Simulation summary

Formula	Symmetry	Case	Method	Remark	Result
amorphous mixed oxide of indium, gallium and zinc in the atomic proportions 5:1:6	-	O atom (bonded to 4 Zn; 3.38 Å from the defect) at an O vacancy holding one H (charge +1; as H on metal; the missing O was bonded to 2 In and 2 Zn; nearest metals Zn at 2.0 Å, In at 2.3 Å, Zn at 2.4 Å, In at 2.5 Å and Zn at 2.9 Å)	LAK on r²SCAN geometries	such values missed their lab check; a learned potential made the glass	¹⁷O NMR quadrupolar coupling parameter C_Q -3.32 MHz
TiN	Fm-3m, No. 225	suspended (100)-oriented film, 0.64 nm in thickness,, 3 atomic layers, with 5.6 N atoms/nm² adsorbed in an ordered layer on the top face	DFT (r2SCAN)	this method missed its lab check on elements' work functions; the adsorbed layer is unstable against desorbing as molecules	electron work function W, mean of the top and bottom sides 3.71 eV
gas-phase reaction Bi(NiPr2)3 → Bi(NiPr2)2 + NiPr2	-	-	a collision-limit estimate on ωB97M(2)//PBE0-D3(BJ)	not checked against measurements	maximum possible log10 k∞ at 200 °C, k∞ in s⁻¹ 3.8; maximum possible log10 k∞ at 300 °C, k∞ in s⁻¹ 6.9; maximum possible log10 k∞ at 400 °C, k∞ in s⁻¹ 9.1
bare Pt(111) slab	-	reaction Ru(tmm)(CO)3 → Ru(tmm)(CO)2* + CO* (Ru(tmm)(CO)3 = tricarbonyl(trimethylenemethane)ruthenium) at a full inhibitor layer of butanethiol (bound by BuSH → C4H9S* + ½ H2; 5.4 per nm²), less one molecule per cell,, 1.67 nm² cell	rev-vdW-DF2//r²SCAN+rVV10	not checked against measurements; a higher saddle may lie on the way; from a constrained structure, not a true saddle	energy of the transition state with respect to the separated reactants 0.33 eV; transition-state energy relative to the adsorbed state 0.85 eV; change in transition-state energy on inhibition, inhibited minus uninhibited, most favourable site on each surface 3.33 eV
reaction Ru(C6H6)(chd)* → Ru(C6H6)* + chd* on Ru(0001) precovered with 7.5 NH per nm²	-	1.59 nm² cell, chd: 1,3-cyclohexadiene	harmonic transition-state theory on rev-vdW-DF2	this method missed its lab check on clean surfaces' barriers; DFT didn't follow the whole path; may be too fast, as any rise to the separated fragments isn't counted	lg(k_fwd/s⁻¹) at 200 °C -9.7; lg(k_fwd/s⁻¹) at 300 °C -5.7; lg(k_fwd/s⁻¹) at 400 °C -2.8; common logarithm of the reaction probability per surface collision from the gas phase at 300 °C, layer blocking not included -16.4
clean CoSi2(111) surface with Si–Co–Si trilayer termination	-	intact adsorbed MoO2Cl2, coverage 0.91 per nm²	r²SCAN on r²SCAN+rVV10 geometries	partly dissociated, with a bond stretched by over 18%	post-adsorption work function φ 5.77 eV
Si(111) surface covered with adsorbed chlorine	-	reaction H2(g) + Cl* → H* + HCl(g) (exchange with a surface group; the two bonds swap partners) at a surface Si atom, 1.15 nm² cell	rev-vdW-DF2//r²SCAN+rVV10	not checked against measurements	energy of adsorption before reaction, with negative values for bound states -0.04 eV; energy of the separated products relative to the separated reactants 0.74 eV; E_rxn with the gaseous product still adsorbed, relative to the separated reactants 0.57 eV; energy required to desorb the gaseous product 0.16 eV
free-standing 2H-WSe2 monolayer with Si at the W site	-	-	r²SCAN+rVV10 + SOC	such values missed their lab check	trap level Et − Ev (+1/0) -0.20 eV; trap depth Ec − Et (+1/0) 1.61 eV; Fermi-level position of the +1/0 charge-state transition, with the vacuum level as zero -5.29 eV; trap level Et − Ev (0/-1) 0.74 eV; trap depth Ec − Et (0/-1) 0.68 eV; Fermi-level position of the 0/-1 charge-state transition, with the vacuum level as zero -4.35 eV